Calculated properties

ordered AlSe₀.₆₂₅S₀.₃₇₅ [Pm] was studied in PBE+D3(BJ), where its minimum first-shell distance around Al equals 2.324 Å and its d_max from Al to its first coordination shell equals 2.568 Å.
AuAl2Bi2 [C2/c] was studied in PBEsol, where its minimum first-shell distance around Al equals 2.558 Å and its d_max from Al to its first coordination shell equals 2.598 Å.
Within PBE, ordered In₀.₅Ga₀.₂₅Al₀.₂₅As [Pm] is found to have a minimum first-shell distance around Al of 2.484 Å and a d_max from Al to its first coordination shell of 2.539 Å.
Within PBEsol, ordered Sc₀.₆Al₀.₄N [C2/m] is found to have a minimum first-shell distance around Al of 2.083 Å and a d_max from Al to its first coordination shell of 2.221 Å.
ordered In₀.₄Ga₀.₂Al₀.₄Sb [Cm] was studied in r2SCAN, where its minimum first-shell distance around Al equals 2.667 Å and its d_max from Al to its first coordination shell equals 2.702 Å.
Within PBE, theta-alumina is found to have a minimum first-shell distance around Al of 1.770 Å and a d_max from Al to its first coordination shell of 2.020 Å.
Within PBEsol, ordered In₀.₅Ga₀.₂₅Al₀.₂₅Sb₀.₂₅As₀.₇₅ [Cm] is found to have a minimum first-shell distance around Al of 2.464 Å and a d_max from Al to its first coordination shell of 2.551 Å.
Al₇N₂P₃As₂ [Cm] was studied in PBEsol, where its minimum first-shell distance around Al equals 1.908 Å and its d_max from Al to its first coordination shell equals 2.412 Å.
Within LDA, In₂Al₅ [C2/m] is found to have a minimum first-shell distance around Al of 2.720 Å and a d_max from Al to its first coordination shell of 3.206 Å.
ordered ScGa₀.₅Al₀.₅O₃ [Cm] was studied in PBEsol, where its minimum first-shell distance around Al equals 1.906 Å and its d_max from Al to its first coordination shell equals 2.008 Å.
Within r2SCAN, ordered In₀.₅Ga₀.₂₅Al₀.₂₅N [Pm] is found to have a minimum first-shell distance around Al of 1.861 Å and a d_max from Al to its first coordination shell of 1.983 Å.
Within PBEsol, CoCuAl₅ [Cm] is found to have a minimum first-shell distance around Al of 2.475 Å and a d_max from Al to its first coordination shell of 3.037 Å.